DFT results

formula, space group, system, theory, remark, result
low quartz (silica), -, "Zn_Si center, charge -1, spin 1/2, about C2 symmetry, nucleus: O with 2 Si at 1.61 to 1.62 Å, 2.69 Å from the atom with the most spin, mean of 2 alike", r2SCAN on HSE06 geometries, in a test radical the isotropic part was over 25% off the all-electron value, ¹⁷O Fermi contact term -1.23 MHz; ¹⁷O axial hyperfine parameter b with A∥ = a + 2b -1.66 MHz
monoclinic zirconium dioxide, "P21/c, No. 14", "Ti_Zr center, charge +1, spin 1/2, about C1 symmetry, nucleus: O with 3 Zr at 2.05 to 2.14 Å, 2.74 Å from the atom with the most spin", PBEsol on HSE06 geometries, "a lower, rearranged state exists", ¹⁷O Fermi contact term -2.03 MHz; ¹⁷O axial hyperfine parameter b with A∥ = a + 2b -7.35 MHz; ¹⁷O C_Q -0.10 MHz; N↑ − N↓ in the atom's Voronoi cell 0.046 electrons
monoclinic hafnia, "P21/c, No. 14", "Sn_Hf center, charge +1, spin 1/2, about C1 symmetry, nucleus: O with 3 Hf at 2.03 to 2.16 Å, 2.82 Å from the atom with the most spin", HSE06, -, ¹⁷O Fermi contact term -7.16 MHz; ¹⁷O axial hyperfine parameter b with A∥ = a + 2b -8.69 MHz; ¹⁷O C_Q -1.25 MHz; quadrupolar asymmetry parameter η_Q 0.57; N↑ − N↓ in the atom's Voronoi cell 0.049 electrons; spin-up minus spin-down s occupation in the atom's PAW sphere 0.001 electrons
tetragonal hafnium silicate (HfSiO4), "I41/amd, No. 141", "Si_Hf center, charge +1, spin 1/2, about C1 symmetry, nucleus: O with 1 Si at 1.57 Å and 1 Hf at 2.05 Å, 2.57 Å from the atom with the most spin", r2SCAN on HSE06 geometries, "a lower, rearranged state exists; in a test radical the isotropic part was over 25% off the all-electron value", ¹⁷O Fermi contact term -20.4 MHz; ¹⁷O axial hyperfine parameter b with A∥ = a + 2b -21.7 MHz
wurtzite ZnO, P63mc, "Cr on Zn's site, charge +2, spin 1, about C3v symmetry, nucleus: O with 4 Zn at 1.94 to 1.99 Å, 3.77 Å from the atom with the most spin, mean of 3 alike", r2SCAN on HSE06 geometries, in a test radical the isotropic part was over 25% off the all-electron value, ¹⁷O Fermi contact term -0.42 MHz; ¹⁷O axial hyperfine parameter b with A∥ = a + 2b -0.17 MHz
α-Al2O3, R-3c, "C on Al's site next to interstitial H, charge +1, spin 1/2, about C1 symmetry, nucleus: O with 1 C at 1.39 Å and 3 Al at 1.95 to 2.22 Å, 1.39 Å from the atom with the most spin", PBEsol on HSE06 geometries, this charge is never the stable one, ¹⁷O Fermi contact term -10.5 MHz; ¹⁷O axial hyperfine parameter b with A∥ = a + 2b -13.9 MHz; ¹⁷O C_Q -8.43 MHz; N↑ − N↓ in the atom's Voronoi cell 0.076 electrons
beta-gallium(III) oxide, -, "V_O-Mg_Ga, charge 0, spin 1/2, on the O site with 3 Ga at a mean 1.91 Å and the Ga site with 6 O at a mean 2.00 Å, about C1 symmetry, nucleus: O with 3 Ga at 1.88 to 2.04 Å and 1 Mg at 2.11 Å, 4.26 Å from the atom with the most spin", PBEsol on HSE06 geometries, this charge is never the stable one, ¹⁷O Fermi contact term -20.1 MHz; ¹⁷O axial hyperfine parameter b with A∥ = a + 2b -1.23 MHz; ¹⁷O C_Q -3.58 MHz; N↑ − N↓ in the atom's Voronoi cell 0.012 electrons
monoclinic HZO (HfZrO4), "Pc, No. 7", "Ga_Hf center, polar orthorhombic phase, Hf and Zr in alternate (001) planes, charge 0, spin 1/2, about C1 symmetry, nucleus: O with 1 Hf at 2.03 Å, 1 Ga at 2.05 Å and 1 Zr at 2.15 Å, 2.55 Å from the atom with the most spin", HSE06, "a lower, rearranged state exists", ¹⁷O Fermi contact term -12.9 MHz; ¹⁷O axial hyperfine parameter b with A∥ = a + 2b -12.7 MHz; ¹⁷O C_Q -2.08 MHz; quadrupolar asymmetry parameter η_Q 0.46; N↑ − N↓ in the atom's Voronoi cell 0.072 electrons; spin-up minus spin-down s occupation in the atom's PAW sphere 0.002 electrons
InGaZnO4, P2/m, "Tc on Ga's site, Ga and Zn ordered in rows, charge +2, spin 1, about Cs symmetry, nucleus: O with 1 Tc at 1.94 Å and 3 In at 2.25 to 2.31 Å, 1.94 Å from the atom with the most spin", r2SCAN on HSE06 geometries, in a test radical the isotropic part was over 25% off the all-electron value, ¹⁷O Fermi contact term -6.76 MHz; ¹⁷O axial hyperfine parameter b with A∥ = a + 2b 4.13 MHz
c-indium(III) oxide, -, "Fe_In center, charge +2, spin 3/2, on the In site with 6 O at a mean 2.18 Å, about S6 symmetry, nucleus: O with 1 Fe at 1.91 Å and 3 In at 2.25 to 2.33 Å, 1.91 Å from the atom with the most spin, mean of 6 alike", r2SCAN on HSE06 geometries, in a test radical the isotropic part was over 25% off the all-electron value, ¹⁷O Fermi contact term -5.03 MHz; ¹⁷O axial hyperfine parameter b with A∥ = a + 2b 4.37 MHz
rutile tin dioxide, -, "V_O-N_O, charge +2, spin 1/2, about C2v symmetry, nucleus: O with 3 Sn at 2.04 to 2.07 Å, 3.45 Å from the atom with the most spin, mean of 2 alike", DD-PBE0 on HSE06 geometries, -, ¹⁷O Fermi contact term 0.27 MHz; ¹⁷O axial hyperfine parameter b with A∥ = a + 2b -0.73 MHz; ¹⁷O C_Q 6.50 MHz; N↑ − N↓ in the atom's Voronoi cell 0.003 electrons